DFT results

Crystal, Space group, System, Functional, Substitution energy [eV]
AlB2, P6/mmm, "F substituting for B, 1 in 36", SevenNet-l3i5 (machine-learned potential), -0.3